Compound; Symmetry; Method; Density [g/cm³]; Cohesive energy [eV/atom]; States at Fermi level [per eV per atom]
LaAg₅; F4̄3m; r2SCAN; 9.17; 3.23; 0.43